clean Si(100)-p(2×2) with buckled dimers, band of the scissor of CH2 bonded to C and N (mixed with the antisymmetric deformation of CH3 bonded to C; antisymmetric deformation of CH3 bonded to N; 2 modes per cell) at the reacting site after the step Hf(NEtMe)4 → Hf(NEtMe)3* + NEtMe*, 1.2 nm² cell by DFT-PBEsol (remark: the product may have lower forms) => ω_harm (intensity-weighted mean) 1385 cm-1
β-Si3N4(0001) with 6.0 NH2 and 6.0 NH per nm², band of the C-H stretch of CH3 bonded to N (the highest in wavenumber of 3 such; one mode per cell) at the reacting site after the step N-H* + HfCp(NMe2)3 → N-Hf(C5H5)(NMe2)2* + HNMe2, 1.5 nm² cell by DFT-PBEsol (remark: such values missed their lab check in r2SCAN+rVV10; the product may have lower forms) => harmonic frequency ω 3066 cm-1
hydroxylated (101) face of α-cristobalite SiO2 with 4.9 OH nm⁻² present as single silanols, band of the Si-O stretch of OH bonded to Hf and Si (mixed with the motion of the slab's own bonds; one mode per cell) at the reacting site before the step Hf-O-H* + SiH3(NiPr2) → Hf-O-SiH3* + HNiPr2 (earlier: HfCl4 binds at O-H and loses Cl as HCl, then H2O replaces the grafted group's Cl with OH, releasing HCl (three times)), 1.6 nm² cell by r2SCAN+rVV10 (remark: such values missed their lab check in r2SCAN+rVV10) => harmonic frequency ω 857 cm-1
monoclinic HfO2 (P21/c), C on O's site next to Ti on Hf's site, charge +4, at a 3-fold site of O, C1 symmetry, local vibrational mode: the 3rd highest of 3 by PBEsol at r2SCAN's lattice (remark: its lab check passed, but had no case like this; may lie within the host's longitudinal optical band) => harmonic frequency ω 811 cm-1
α-alumina (R-3c), H_i-Mg_Al associate, charge 0, C1 symmetry, local vibrational mode: the highest of 3, mainly a stretch of O-H by RPBE at r2SCAN's lattice (remark: rough, as the stretch pulls hard on its neighbours) => harmonic frequency ω 2973 cm-1